compound, symmetry, system, method, remark, calculated VBM–CBM gap [eV], observed
CsYS2, R3m, -, OFR2, -, 2.3, -
Ti4O5, I4/m, -, hybrid DFT (HSE06), -, 0.0, -
AlPdTi, P63/mmc, (0001) plane strained biaxially by +2%, hybrid DFT (HSE06), -, 0.0, -
ordered Hg0.5Zn0.5S, I-42d, -, r²SCAN50, -, 4.2, -
HfCuLaS4, Imma, -, PBE0+SOC, -, 1.9, -
ZnN6, C2, "+3% uniaxial strain along [100], other dimensions held", hybrid DFT (HSE06), -, 5.0, -
CuSrP, F-43m, -, evGW0@r²SCAN, -, 0.7, -
Zr3GeO8, Pmmm, -, DSH, -, 4.1, -
BeBiO3, R3, -, DFT-PBEsol, -, 1.0, -
BiTiS2, P-6m2, keeping the TiBiSe2 lattice, rSCAN, -, 0.0, -
AlSBr, C2/m, -, M11-L, -, 3.8, -
10H-ZnS, P63mc, "+1.5% equibiaxial strain in (11-20), other strain components zero", hybrid DFT (HSE06), -, 3.2, "unstrained ZnS (cubic, F-43m): band gap = 3.8 eV (single crystal)"
GePbSi2C3Sn, Cm, -, hybrid DFT (HSE06), doubtful, 0.2, -
MgY3C, Pm-3m, -, hybrid DFT (HSE06), -, 0.0, -
SiN, Pnnm, -, hybrid DFT (HSE06), -, 2.7, -
Nb4AuZnC2, P-6m2, on the lattice of Nb4AuAlC2, hybrid DFT (HSE06), -, 0.0, -